Relaxed structures from a DFT study of Cu(iPr-amd) adsorbed on Al-terminated θ-CuAl2(001) precovered with 1.1 iPr-amd per nm²

They can include metastable forms and reference structures, such as a clean host or a free molecule. Learned potentials proposed many of the starting structures, and made any amorphous part.

A slab (Al80C24Cu31H51N6), relaxed in rev-vdW-DF2 with the first 60 atoms held:
192
Lattice="13.5152 0 0 0 13.5152 0 0 0 25" pbc="T T F"
Al 2.275 0.068 6
Al 5.474 0.428 6
Al 13.447 2.275 6
Al 3.131 2.635 6
Al 7.681 2.771 6
Al 10.88 3.131 6
Al 5.338 4.978 6
Al 8.537 5.338 6
Al 13.087 5.474 6
Al 2.771 5.834 6
Al 10.744 7.681 6
Al 0.428 8.041 6
Al 4.978 8.177 6
Al 8.177 8.537 6
Al 2.635 10.384 6
Al 5.834 10.744 6
Al 10.384 10.88 6
Al 0.068 11.24 6
Al 8.041 13.087 6
Al 11.24 13.447 6
Cu 0 0 7.218
Cu 9.461 1.352 7.218
Cu 5.406 2.703 7.218
Cu 1.352 4.055 7.218
Cu 10.812 5.406 7.218
Cu 6.758 6.758 7.218
Cu 2.703 8.109 7.218
Cu 12.164 9.461 7.218
Cu 8.109 10.812 7.218
Cu 4.055 12.164 7.218
Al 3.987 0.924 8.435
Al 7.186 1.284 8.435
Al 11.736 1.419 8.435
Al 1.419 1.779 8.435
Al 9.393 3.627 8.435
Al 12.591 3.987 8.435
Al 3.627 4.122 8.435
Al 6.826 4.482 8.435
Al 1.284 6.33 8.435
Al 4.482 6.69 8.435
Al 9.033 6.826 8.435
Al 12.232 7.186 8.435
Al 6.69 9.033 8.435
Al 9.889 9.393 8.435
Al 0.924 9.529 8.435
Al 4.122 9.889 8.435
Al 12.096 11.736 8.435
Al 1.779 12.096 8.435
Al 6.33 12.232 8.435
Al 9.529 12.591 8.435
Cu 0 0 9.653
Cu 9.461 1.352 9.653
Cu 5.406 2.703 9.653
Cu 1.352 4.055 9.653
Cu 10.812 5.406 9.653
Cu 6.758 6.758 9.653
Cu 2.703 8.109 9.653
Cu 12.164 9.461 9.653
Cu 8.109 10.812 9.653
Cu 4.055 12.164 9.653
Al 2.274 0.11 10.79
Al 5.485 0.439 10.772
Al 13.398 2.309 10.778
Al 3.147 2.643 10.811
Al 7.67 2.799 10.813
Al 10.857 3.161 10.823
Al 5.335 4.984 10.842
Al 8.518 5.322 10.774
Al 2.809 5.827 10.786
Al 0.404 7.982 10.771
Al 8.209 8.523 10.784
Al 2.605 10.369 10.803
Al 5.852 10.754 10.845
Al 10.405 10.913 10.807
Al 0.064 11.232 10.819
Al 8.004 13.098 10.779
Al 11.257 13.483 10.841
Al 13.059 5.463 10.852
Al 10.757 7.657 10.858
Al 4.978 8.18 10.855
Cu 4.07 12.181 12.036
Cu 13.497 0.044 12.133
Cu 9.442 1.411 12.148
Cu 5.436 2.743 12.149
Cu 1.296 4.052 12.123
Cu 10.801 5.41 12.133
Cu 6.716 6.759 12.106
Cu 2.771 8.085 12.165
Cu 12.139 9.383 12.165
Cu 8.073 10.895 12.164
Al 7.1 1.044 12.969
Al 11.807 1.736 13.019
Al 1.55 1.756 13.008
Al 9.111 3.751 13.021
Al 3.606 4.25 12.994
Al 1.171 6.397 12.971
Al 9.796 9.3 13.004
Al 9.671 12.62 12.982
Al 8.965 6.787 13.092
Al 6.707 9.044 13.072
Al 0.91 9.472 13.078
Al 4.192 9.906 13.075
Al 12.116 11.707 13.126
Al 1.679 12.023 13.06
Al 4.068 0.922 13.163
Al 12.611 4.286 13.422
Al 6.572 4.662 13.413
Al 4.553 6.739 13.378
Al 12.115 7.146 13.402
Al 6.282 12.059 13.649
Cu 3.837 12.144 14.353
H 8.482 11.949 14.941
H 0.32 2.937 15.081
H 7.144 3.026 15.138
H 3.856 8.52 15.194
N 12.869 4.718 15.322
N 6.161 4.807 15.32
N 4.845 6.738 15.327
N 11.971 6.873 15.348
H 10.973 8.656 15.268
N 6.562 12.018 15.615
H 4.862 2.504 15.843
H 2.155 6.969 15.844
H 8.204 0.664 15.889
H 2.015 4.534 15.907
C 8.005 12.023 15.943
C 0.067 3.573 15.956
C 6.725 3.602 15.991
C 5.511 5.776 15.987
C 12.508 5.822 15.995
C 4.134 7.841 16.025
H 1.519 11.933 15.977
H 9.329 7.243 16.144
C 11.353 8.008 16.084
H 8.174 9.872 16.094
H 13.217 9.113 16.224
N 4.317 12.15 16.209
H 11.751 2.45 16.258
H 2.578 0.686 16.401
H 8.651 4.526 16.374
H 5.979 8.889 16.496
C 8.554 13.34 16.509
H 9.655 13.324 16.451
C 5.664 2.667 16.581
C 1.43 3.889 16.582
C 2.791 7.413 16.627
C 5.605 12.127 16.559
H 1.987 2.948 16.704
H 2.259 10.472 16.655
C 8.506 10.763 16.65
H 9.608 10.768 16.652
H 6.121 1.689 16.799
C 12.678 2.674 16.809
C 12.33 8.915 16.848
C 7.942 3.857 16.889
C 10.096 7.587 16.858
C 4.99 8.716 16.947
C 2.015 11.522 16.871
H 13.196 1.721 17.002
H 2.265 8.295 17.026
H 4.5 9.695 17.041
H 11.843 9.883 17.044
H 8.459 2.902 17.074
C 3.265 12.326 17.227
C 2.91 0.293 17.377
H 2.887 6.68 17.442
H 9.686 8.442 17.413
H 5.201 3.034 17.51
C 5.575 5.805 17.499
C 12.81 5.92 17.474
H 8.277 0.024 17.554
H 1.37 4.37 17.567
H 0.283 6.39 17.604
H 10.268 6.771 17.573
H 3.774 0.889 17.704
H 8.166 10.665 17.692
H 1.297 11.553 17.706
H 12.404 3.108 17.781
H 6.451 6.395 17.812
H 12.667 8.511 17.812
H 7.695 4.297 17.864
H 5.684 4.806 17.919
H 4.688 6.261 17.94
H 12.835 4.941 17.953
H 12.086 6.538 18.005
H 5.126 8.306 17.957
C 5.957 12.2 18.031
H 2.095 0.429 18.107
H 3.621 11.947 18.199
H 7.03 12.232 18.206
H 5.51 13.09 18.497
H 5.561 11.318 18.558

A slab (Al80C24Cu31H51N6), relaxed in rev-vdW-DF2 with the first 60 atoms held:
192
Lattice="13.5152 0 0 0 13.5152 0 0 0 25" pbc="T T F"
Al 2.275 0.068 6
Al 5.474 0.428 6
Al 13.447 2.275 6
Al 3.131 2.635 6
Al 7.681 2.771 6
Al 10.88 3.131 6
Al 5.338 4.978 6
Al 8.537 5.338 6
Al 13.087 5.474 6
Al 2.771 5.834 6
Al 10.744 7.681 6
Al 0.428 8.041 6
Al 4.978 8.177 6
Al 8.177 8.537 6
Al 2.635 10.384 6
Al 5.834 10.744 6
Al 10.384 10.88 6
Al 0.068 11.24 6
Al 8.041 13.087 6
Al 11.24 13.447 6
Cu 0 0 7.218
Cu 9.461 1.352 7.218
Cu 5.406 2.703 7.218
Cu 1.352 4.055 7.218
Cu 10.812 5.406 7.218
Cu 6.758 6.758 7.218
Cu 2.703 8.109 7.218
Cu 12.164 9.461 7.218
Cu 8.109 10.812 7.218
Cu 4.055 12.164 7.218
Al 3.987 0.924 8.435
Al 7.186 1.284 8.435
Al 11.736 1.419 8.435
Al 1.419 1.779 8.435
Al 9.393 3.627 8.435
Al 12.591 3.987 8.435
Al 3.627 4.122 8.435
Al 6.826 4.482 8.435
Al 1.284 6.33 8.435
Al 4.482 6.69 8.435
Al 9.033 6.826 8.435
Al 12.232 7.186 8.435
Al 6.69 9.033 8.435
Al 9.889 9.393 8.435
Al 0.924 9.529 8.435
Al 4.122 9.889 8.435
Al 12.096 11.736 8.435
Al 1.779 12.096 8.435
Al 6.33 12.232 8.435
Al 9.529 12.591 8.435
Cu 0 0 9.653
Cu 9.461 1.352 9.653
Cu 5.406 2.703 9.653
Cu 1.352 4.055 9.653
Cu 10.812 5.406 9.653
Cu 6.758 6.758 9.653
Cu 2.703 8.109 9.653
Cu 12.164 9.461 9.653
Cu 8.109 10.812 9.653
Cu 4.055 12.164 9.653
Al 2.277 0.111 10.784
Al 5.488 0.435 10.77
Al 13.394 2.315 10.774
Al 3.149 2.644 10.803
Al 7.67 2.797 10.814
Al 10.852 3.169 10.826
Al 5.333 4.982 10.838
Al 8.519 5.321 10.774
Al 13.058 5.465 10.835
Al 2.807 5.829 10.796
Al 0.4 7.982 10.757
Al 8.207 8.521 10.786
Al 2.608 10.368 10.8
Al 5.852 10.752 10.847
Al 10.403 10.91 10.81
Al 0.069 11.231 10.806
Al 8.008 13.094 10.779
Al 11.251 13.481 10.837
Al 10.762 7.653 10.856
Al 4.976 8.179 10.855
Cu 4.069 12.177 12.034
Cu 13.498 0.057 12.125
Cu 9.438 1.41 12.148
Cu 5.438 2.737 12.146
Cu 1.294 4.067 12.122
Cu 6.711 6.756 12.109
Cu 10.809 5.426 12.157
Cu 2.763 8.078 12.164
Cu 12.139 9.371 12.166
Cu 8.07 10.891 12.174
Al 7.098 1.032 12.969
Al 11.801 1.74 13.003
Al 1.563 1.761 12.988
Al 9.103 3.751 13.023
Al 3.606 4.238 12.99
Al 1.112 6.425 12.963
Al 9.795 9.277 12.993
Al 1.669 12.031 13.049
Al 9.661 12.62 12.995
Al 8.957 6.773 13.097
Al 6.699 9.041 13.075
Al 0.912 9.482 13.055
Al 4.183 9.899 13.076
Al 12.113 11.723 13.091
Al 4.073 0.914 13.161
Al 12.619 4.297 13.413
Al 6.558 4.658 13.416
Al 4.541 6.732 13.375
Al 12.068 7.161 13.547
Al 6.265 12.056 13.663
Cu 3.81 12.13 14.347
H 0.363 2.881 14.979
H 8.442 11.863 14.997
H 7.107 3.009 15.132
H 3.786 8.482 15.196
H 11.359 9.609 15.202
N 12.865 4.618 15.326
N 6.13 4.792 15.321
N 4.802 6.714 15.328
N 12.045 6.818 15.533
N 6.513 12.021 15.636
H 4.815 2.498 15.833
H 2.018 4.431 15.84
H 2.104 6.886 15.822
H 12.997 9.359 15.843
H 8.216 0.628 15.854
C 0.087 3.45 15.893
H 9.486 7.895 15.892
C 6.687 3.58 15.987
C 5.466 5.752 15.989
C 4.065 7.802 16.026
H 1.476 11.843 15.951
C 7.951 11.995 15.986
C 12.497 5.666 16.076
C 11.925 9.269 16.082
H 11.781 2.299 16.168
H 8.042 9.85 16.239
N 4.261 12.137 16.207
H 2.47 0.629 16.341
H 8.618 4.485 16.371
C 1.437 3.795 16.527
C 11.575 7.846 16.503
H 5.895 8.858 16.53
C 8.531 13.316 16.511
H 9.632 13.267 16.473
C 5.622 2.643 16.568
C 2.719 7.351 16.61
C 5.545 12.135 16.568
H 13.264 1.481 16.713
C 12.743 2.451 16.683
H 2.008 2.868 16.684
H 2.236 10.416 16.679
H 6.075 1.658 16.763
C 10.081 7.67 16.792
H 9.491 10.719 16.79
C 8.392 10.754 16.761
C 7.901 3.829 16.89
H 11.702 9.958 16.912
C 1.968 11.466 16.863
H 2.169 8.226 16.991
C 4.9 8.68 16.965
H 8.406 2.87 17.086
H 9.854 6.634 17.088
H 4.407 9.658 17.056
C 3.196 12.307 17.212
C 2.804 0.267 17.328
H 2.815 6.628 17.434
H 12.117 7.702 17.446
H 8.243 0.049 17.542
H 5.17 2.995 17.508
H 1.362 4.309 17.495
C 5.513 5.769 17.501
H 3.653 0.891 17.644
C 12.604 5.559 17.588
H 9.757 8.343 17.601
H 12.535 2.747 17.721
H 1.239 11.505 17.688
H 6.375 6.373 17.827
H 8.025 10.714 17.797
H 7.652 4.281 17.859
H 12.876 4.555 17.897
H 5.636 4.769 17.915
H 4.613 6.207 17.936
H 13.366 6.252 17.98
H 5.022 8.267 17.975
C 5.88 12.248 18.043
H 1.983 0.401 18.05
H 11.648 5.804 18.07
H 3.552 11.955 18.195
H 6.947 12.353 18.225
H 5.374 13.116 18.49
H 5.535 11.351 18.58

A slab (Al80C24Cu31H51N6), relaxed in rev-vdW-DF2 with the first 60 atoms held:
192
Lattice="13.5152 0 0 0 13.5152 0 0 0 25" pbc="T T F"
Al 2.275 0.068 6
Al 5.474 0.428 6
Al 13.447 2.275 6
Al 3.131 2.635 6
Al 7.681 2.771 6
Al 10.88 3.131 6
Al 5.338 4.978 6
Al 8.537 5.338 6
Al 13.087 5.474 6
Al 2.771 5.834 6
Al 10.744 7.681 6
Al 0.428 8.041 6
Al 4.978 8.177 6
Al 8.177 8.537 6
Al 2.635 10.384 6
Al 5.834 10.744 6
Al 10.384 10.88 6
Al 0.068 11.24 6
Al 8.041 13.087 6
Al 11.24 13.447 6
Cu 0 0 7.218
Cu 9.461 1.352 7.218
Cu 5.406 2.703 7.218
Cu 1.352 4.055 7.218
Cu 10.812 5.406 7.218
Cu 6.758 6.758 7.218
Cu 2.703 8.109 7.218
Cu 12.164 9.461 7.218
Cu 8.109 10.812 7.218
Cu 4.055 12.164 7.218
Al 3.987 0.924 8.435
Al 7.186 1.284 8.435
Al 11.736 1.419 8.435
Al 1.419 1.779 8.435
Al 9.393 3.627 8.435
Al 12.591 3.987 8.435
Al 3.627 4.122 8.435
Al 6.826 4.482 8.435
Al 1.284 6.33 8.435
Al 4.482 6.69 8.435
Al 9.033 6.826 8.435
Al 12.232 7.186 8.435
Al 6.69 9.033 8.435
Al 9.889 9.393 8.435
Al 0.924 9.529 8.435
Al 4.122 9.889 8.435
Al 12.096 11.736 8.435
Al 1.779 12.096 8.435
Al 6.33 12.232 8.435
Al 9.529 12.591 8.435
Cu 0 0 9.653
Cu 9.461 1.352 9.653
Cu 5.406 2.703 9.653
Cu 1.352 4.055 9.653
Cu 10.812 5.406 9.653
Cu 6.758 6.758 9.653
Cu 2.703 8.109 9.653
Cu 12.164 9.461 9.653
Cu 8.109 10.812 9.653
Cu 4.055 12.164 9.653
Al 2.303 0.131 10.743
Al 7.675 2.816 10.748
Al 10.707 7.679 10.736
Al 5.806 10.702 10.729
Al 5.502 0.423 10.816
Al 13.49 2.273 10.817
Al 3.155 2.648 10.834
Al 10.949 3.11 10.768
Al 5.323 4.981 10.774
Al 13.086 5.495 10.785
Al 2.782 5.817 10.784
Al 0.42 8.05 10.845
Al 4.926 8.127 10.82
Al 2.597 10.394 10.76
Al 10.387 10.835 10.819
Al 0.069 11.23 10.829
Al 8.064 13.058 10.824
Al 11.243 13.367 10.786
Al 8.514 5.395 10.852
Al 8.172 8.498 10.919
Cu 9.513 1.277 12.11
Cu 5.403 2.651 12.106
Cu 10.781 5.344 12.11
Cu 12.262 9.471 12.149
Cu 4.07 12.233 12.111
Cu 13.491 13.479 12.114
Cu 1.449 4.03 12.162
Cu 2.621 8.08 12.184
Cu 8.104 10.675 12.228
Cu 6.754 6.821 12.253
Al 9.228 3.557 12.895
Al 11.795 1.543 12.986
Al 1.574 1.66 12.982
Al 1.111 6.311 13.014
Al 4.345 6.309 13.007
Al 10.024 9.116 13.01
Al 5.981 9.266 13.004
Al 1.749 12.034 12.962
Al 6.421 12.317 12.973
Al 9.771 12.441 13.006
Al 7.244 1.287 13.068
Al 12.663 4.004 13.091
Al 6.739 4.472 13.088
Al 12.13 7.144 13.088
Al 3.54 10.08 13.314
Al 4.137 0.876 13.36
Al 12.306 11.622 13.394
Al 3.633 3.685 13.489
Al 9.066 6.317 13.606
Al 0.805 9.468 13.578
Cu 7.966 8.423 13.962
H 12.162 0.088 14.896
H 9.911 4.156 15.022
H 4.971 12.584 15.071
N 4.308 0.983 15.307
H 2.246 7.478 15.259
N 12.772 11.701 15.299
N 3.691 3.237 15.405
H 3.129 5.201 15.386
N 9.097 5.958 15.524
H 8.162 10.773 15.523
N 0.433 9.679 15.553
H 0.879 0.323 15.819
H 13.263 6.958 15.829
C 12.376 13.038 15.83
N 8.109 8.025 15.92
H 5.841 9.61 15.912
H 2.723 12.323 15.881
C 4.706 13.213 15.944
C 4.048 2.092 16.015
H 7.711 3.67 15.987
C 9.642 4.659 15.977
H 10.274 12.54 16.03
H 1.172 4.036 16.111
H 11.692 5.337 16.119
H 3.013 8.873 16.051
C 13.331 10.76 16.074
C 3.297 4.446 16.181
C 2.26 8.079 16.181
H 6.732 0.399 16.318
H 5.36 5.06 16.45
C 8.636 6.898 16.384
H 9.566 10.19 16.448
C 13.509 0.326 16.476
C 0.897 8.663 16.533
C 8.482 10.381 16.503
H 13.183 1.373 16.585
C 8.616 3.711 16.615
C 3.546 12.452 16.602
C 11.044 13.093 16.588
H 10.72 0.63 16.652
H 9.039 2.693 16.657
C 10.988 4.734 16.709
C 13.35 7.58 16.735
H 11.41 3.72 16.799
H 6.414 12.243 16.815
C 5.986 13.253 16.787
C 1.931 4.304 16.865
H 12.36 8.023 16.928
C 7.737 9.094 16.859
C 6.218 9.28 16.895
H 3.894 11.448 16.893
C 4.421 5.061 17.028
H 2.587 7.431 17.007
H 5.718 8.331 17.142
H 1.638 5.264 17.313
H 4.177 6.109 17.252
H 8.306 11.155 17.268
C 4.207 2.058 17.52
H 1.055 9.158 17.499
H 3.139 12.943 17.499
H 0.295 13.477 17.468
H 8.315 3.99 17.635
H 0.095 6.925 17.582
C 13.265 10.92 17.583
H 11.079 12.695 17.612
H 1.897 3.542 17.657
H 10.929 5.166 17.718
H 5.938 10.031 17.651
H 5.829 0.06 17.825
H 5.25 2.295 17.779
H 3.978 1.072 17.926
C 8.735 6.679 17.884
H 8.053 8.829 17.878
H 12.671 11.784 17.864
H 3.567 2.783 18.02
H 4.601 4.553 17.984
H 12.803 10.037 18.048
H 0.755 11.043 18.018
H 9.054 5.671 18.135
H 9.461 7.377 18.33
H 7.763 6.855 18.367

A slab (Al80C24Cu31H51N6), relaxed in rev-vdW-DF2 with the first 60 atoms held:
192
Lattice="13.5152 0 0 0 13.5152 0 0 0 32.5" pbc="T T F"
Al 2.275 0.068 6
Al 5.474 0.428 6
Al 13.447 2.275 6
Al 3.131 2.635 6
Al 7.681 2.771 6
Al 10.88 3.131 6
Al 5.338 4.978 6
Al 8.537 5.338 6
Al 13.087 5.474 6
Al 2.771 5.834 6
Al 10.744 7.681 6
Al 0.428 8.041 6
Al 4.978 8.177 6
Al 8.177 8.537 6
Al 2.635 10.384 6
Al 5.834 10.744 6
Al 10.384 10.88 6
Al 0.068 11.24 6
Al 8.041 13.087 6
Al 11.24 13.447 6
Cu 0 0 7.218
Cu 9.461 1.352 7.218
Cu 5.406 2.703 7.218
Cu 1.352 4.055 7.218
Cu 10.812 5.406 7.218
Cu 6.758 6.758 7.218
Cu 2.703 8.109 7.218
Cu 12.164 9.461 7.218
Cu 8.109 10.812 7.218
Cu 4.055 12.164 7.218
Al 3.987 0.924 8.435
Al 7.186 1.284 8.435
Al 11.736 1.419 8.435
Al 1.419 1.779 8.435
Al 9.393 3.627 8.435
Al 12.591 3.987 8.435
Al 3.627 4.122 8.435
Al 6.826 4.482 8.435
Al 1.284 6.33 8.435
Al 4.482 6.69 8.435
Al 9.033 6.826 8.435
Al 12.232 7.186 8.435
Al 6.69 9.033 8.435
Al 9.889 9.393 8.435
Al 0.924 9.529 8.435
Al 4.122 9.889 8.435
Al 12.096 11.736 8.435
Al 1.779 12.096 8.435
Al 6.33 12.232 8.435
Al 9.529 12.591 8.435
Cu 0 0 9.653
Cu 9.461 1.352 9.653
Cu 5.406 2.703 9.653
Cu 1.352 4.055 9.653
Cu 10.812 5.406 9.653
Cu 6.758 6.758 9.653
Cu 2.703 8.109 9.653
Cu 12.164 9.461 9.653
Cu 8.109 10.812 9.653
Cu 4.055 12.164 9.653
Al 2.251 0.066 10.849
Al 5.506 0.426 10.78
Al 3.112 2.586 10.778
Al 7.681 2.751 10.841
Al 10.924 3.103 10.771
Al 5.306 4.981 10.807
Al 8.531 5.304 10.784
Al 13.113 5.516 10.804
Al 2.772 5.822 10.822
Al 10.731 7.706 10.808
Al 4.98 8.209 10.812
Al 8.189 8.545 10.809
Al 2.592 10.413 10.764
Al 5.833 10.751 10.815
Al 10.38 10.92 10.782
Al 0.057 11.27 10.828
Al 8.04 13.1 10.839
Al 11.22 13.438 10.772
Al 13.471 2.251 10.857
Al 0.431 8.081 10.868
Cu 13.504 0.002 12.135
Cu 9.423 1.353 12.107
Cu 5.466 2.686 12.146
Cu 10.828 5.44 12.104
Cu 6.743 6.782 12.121
Cu 2.684 8.134 12.138
Cu 8.13 10.872 12.149
Cu 3.994 12.175 12.128
Cu 1.341 3.99 12.165
Cu 12.176 9.526 12.157
Al 3.888 1 12.984
Al 12.51 3.876 12.989
Al 6.943 4.499 13.003
Al 9.872 9.352 13.049
Al 1.033 9.864 13.017
Al 4.173 9.89 13.043
Al 11.775 11.87 13.014
Al 6.309 12.391 12.982
Al 11.667 1.374 13.096
Al 9.43 3.646 13.059
Al 3.636 4.099 13.079
Al 1.242 6.325 13.092
Al 4.438 6.615 13.066
Al 9.037 6.862 13.07
Al 12.287 7.211 13.08
Al 6.665 9.077 13.082
Al 7.25 1.38 13.364
Al 1.326 1.761 13.379
Al 1.812 12.434 13.439
Al 9.237 12.8 13.451
H 6.421 3.116 15.118
H 0.22 3.371 15.14
H 2.776 11.017 15.207
H 9.659 11.12 15.187
N 7.474 1.381 15.311
N 1.104 1.542 15.32
N 1.932 12.87 15.343
N 8.765 12.949 15.351
H 4.596 12.494 15.797
C 1.494 0.449 15.994
C 8.049 0.374 15.991
C 6.762 2.507 15.979
C 0.555 2.751 15.996
H 2.451 3.804 15.99
C 2.584 11.723 16.041
C 9.303 11.738 16.038
H 4.847 1.479 16.066
H 7.355 10.774 16.126
H 8.567 3.697 16.163
H 11.3 12.56 16.235
H 12.099 1.872 16.269
H 0.683 10.805 16.566
C 3.977 12.046 16.591
C 5.459 2.14 16.701
C 1.617 3.617 16.683
C 8.27 10.843 16.735
C 12.794 2.53 16.817
C 7.681 3.448 16.767
H 8.687 9.827 16.823
H 4.881 3.062 16.875
H 1.176 4.592 16.947
H 4.465 11.112 16.915
C 10.574 12.007 16.853
H 12.289 3.499 16.955
H 7.144 4.386 16.977
C 1.691 10.918 16.995
H 2.119 9.91 17.114
H 11.033 11.047 17.139
C 7.806 0.243 17.476
C 1.406 0.417 17.503
H 3.971 12.733 17.45
H 2.031 3.177 17.602
H 6.881 13.184 17.638
H 5.607 1.651 17.674
H 8.024 3.042 17.729
H 7.997 11.176 17.745
H 12.969 2.103 17.813
H 10.398 12.584 17.773
H 0.472 13.431 17.803
H 1.411 1.415 17.939
H 2.236 13.371 17.935
H 7.68 1.215 17.954
H 1.601 11.356 17.998
H 8.618 13.235 17.981
H 5.332 11.221 19.628
H 3.416 12.774 19.839
H 5.895 12.912 19.769
C 5.388 12.091 20.297
H 1.45 12.854 20.284
H 0.309 11.488 20.365
H 0.156 9.049 20.58
C 3.993 12.516 20.752
C 1.004 12.108 20.951
H 4.55 1.086 21.116
H 5.997 11.812 21.172
N 3.367 11.402 21.434
C 4.061 0.25 21.64
C 0.059 8.665 21.607
C 2.051 11.249 21.617
H 0.767 7.829 21.72
H 12.553 8.277 21.737
H 0.409 12.636 21.711
H 3.055 0.575 21.945
N 1.724 10.265 22.458
H 13.16 10.577 22.517
H 4.635 0.028 22.554
C 0.379 9.755 22.639
Cu 3.657 9.89 22.72
C 0.239 9.217 24.062
H 0.965 8.404 24.224
H 12.743 8.821 24.239
H 0.443 10.006 24.799

A slab (Al80C24Cu31H51N6), relaxed in rev-vdW-DF2 with the first 60 atoms held:
192
Lattice="13.5152 0 0 0 13.5152 0 0 0 32.5" pbc="T T F"
Al 2.275 0.068 6
Al 5.474 0.428 6
Al 13.447 2.275 6
Al 3.131 2.635 6
Al 7.681 2.771 6
Al 10.88 3.131 6
Al 5.338 4.978 6
Al 8.537 5.338 6
Al 13.087 5.474 6
Al 2.771 5.834 6
Al 10.744 7.681 6
Al 0.428 8.041 6
Al 4.978 8.177 6
Al 8.177 8.537 6
Al 2.635 10.384 6
Al 5.834 10.744 6
Al 10.384 10.88 6
Al 0.068 11.24 6
Al 8.041 13.087 6
Al 11.24 13.447 6
Cu 0 0 7.218
Cu 9.461 1.352 7.218
Cu 5.406 2.703 7.218
Cu 1.352 4.055 7.218
Cu 10.812 5.406 7.218
Cu 6.758 6.758 7.218
Cu 2.703 8.109 7.218
Cu 12.164 9.461 7.218
Cu 8.109 10.812 7.218
Cu 4.055 12.164 7.218
Al 3.987 0.924 8.435
Al 7.186 1.284 8.435
Al 11.736 1.419 8.435
Al 1.419 1.779 8.435
Al 9.393 3.627 8.435
Al 12.591 3.987 8.435
Al 3.627 4.122 8.435
Al 6.826 4.482 8.435
Al 1.284 6.33 8.435
Al 4.482 6.69 8.435
Al 9.033 6.826 8.435
Al 12.232 7.186 8.435
Al 6.69 9.033 8.435
Al 9.889 9.393 8.435
Al 0.924 9.529 8.435
Al 4.122 9.889 8.435
Al 12.096 11.736 8.435
Al 1.779 12.096 8.435
Al 6.33 12.232 8.435
Al 9.529 12.591 8.435
Cu 0 0 9.653
Cu 9.461 1.352 9.653
Cu 5.406 2.703 9.653
Cu 1.352 4.055 9.653
Cu 10.812 5.406 9.653
Cu 6.758 6.758 9.653
Cu 2.703 8.109 9.653
Cu 12.164 9.461 9.653
Cu 8.109 10.812 9.653
Cu 4.055 12.164 9.653
Al 8.541 5.294 10.746
Al 2.278 0.088 10.804
Al 5.499 0.408 10.797
Al 13.389 2.277 10.767
Al 3.134 2.624 10.81
Al 7.701 2.746 10.796
Al 10.845 3.107 10.845
Al 13.075 5.457 10.835
Al 2.826 5.815 10.801
Al 10.711 7.692 10.771
Al 0.419 7.995 10.8
Al 5.007 8.202 10.783
Al 2.643 10.388 10.814
Al 5.835 10.74 10.844
Al 10.375 10.915 10.762
Al 0.108 11.23 10.799
Al 8.017 13.081 10.775
Al 11.225 13.461 10.829
Al 5.395 4.972 10.904
Al 8.145 8.544 10.857
Cu 9.462 1.336 12.141
Cu 1.363 4.053 12.121
Cu 2.696 8.09 12.106
Cu 12.193 9.432 12.102
Cu 8.07 10.774 12.113
Cu 4.095 12.164 12.136
Cu 13.468 13.513 12.139
Cu 5.472 2.704 12.163
Cu 10.788 5.301 12.162
Cu 6.799 6.764 12.206
Al 11.926 11.716 12.945
Al 3.912 0.965 13.028
Al 7.121 1.005 13.018
Al 12.577 3.753 12.997
Al 7.32 4.329 12.997
Al 9.134 6.929 12.966
Al 4.243 9.795 12.988
Al 1.411 1.766 13.073
Al 3.666 4.184 13.085
Al 1.225 6.342 13.074
Al 4.489 6.695 13.103
Al 12.219 7.136 13.076
Al 9.935 9.423 13.063
Al 0.958 9.582 13.066
Al 1.786 12.07 13.062
Al 9.427 12.563 13.104
Al 11.656 1.211 13.381
Al 6.781 9.04 13.419
Al 6.305 11.954 13.395
Al 9.804 3.32 13.626
H 12.776 12.982 14.969
H 5.084 13.303 15.066
N 11.502 1.017 15.319
H 9.123 5.59 15.263
H 8.19 7.732 15.265
N 7.032 9.407 15.346
N 6.083 11.539 15.288
N 10.127 2.908 15.561
H 3.417 11.646 15.743
H 7.449 3.651 15.789
H 10.791 5.47 15.89
C 5.33 12.651 15.931
C 12.349 13.442 15.881
H 6.076 6.927 16.036
C 6.568 10.495 15.98
H 0.602 1.176 16.063
C 10.817 1.874 16.088
C 9.732 5.295 16.134
C 7.734 8.323 16.081
H 10.625 12.12 16.094
H 7.139 0.237 16.407
C 9.493 3.844 16.532
H 9.394 9.679 16.466
H 12.189 11.366 16.469
C 3.963 12.244 16.489
C 11.599 12.291 16.577
C 0.059 0.421 16.654
C 8.008 3.522 16.73
H 3.373 13.152 16.691
C 6.769 7.355 16.777
H 0.743 13.09 16.827
C 6.149 0.05 16.852
H 5.631 1.018 16.94
H 9.698 8.004 16.949
C 8.932 8.791 16.926
H 9.458 5.947 16.975
H 7.87 2.482 17.06
H 7.329 6.526 17.233
H 4.012 11.664 17.422
H 9.99 3.737 17.503
H 7.562 4.186 17.487
C 6.624 10.583 17.49
H 13.329 0.86 17.629
C 10.822 1.697 17.595
H 6.166 7.825 17.566
H 11.436 12.443 17.654
H 7.526 11.136 17.792
H 11.256 0.743 17.881
H 5.761 11.121 17.885
H 6.286 13.167 17.866
H 9.801 1.735 17.999
H 8.678 9.03 17.968
H 6.653 9.603 17.963
H 11.404 2.491 18.089
H 8.757 5.385 19.032
H 0.54 2.155 19.558
H 12.707 1.098 20.044
C 8.627 5.805 20.038
H 9.22 6.732 20.098
H 7.566 6.057 20.181
C 0.13 1.558 20.388
Cu 12.268 5.312 20.383
H 0.843 0.752 20.622
N 10.498 4.491 20.834
H 8.48 3.898 20.993
C 9.105 4.81 21.093
N 12.482 3.539 21.279
H 1.64 3.702 21.313
C 11.154 3.454 21.37
H 10.687 1.351 21.45
C 13.402 2.465 21.601
C 10.469 2.272 22.012
H 9.383 2.402 22.054
C 1.2 3.069 22.1
H 12.983 1.845 22.419
H 1.923 2.282 22.36
C 8.912 5.379 22.504
H 9.519 6.291 22.621
H 7.858 5.633 22.693
H 10.842 2.123 23.037
H 1.027 3.698 22.984
H 9.236 4.66 23.271
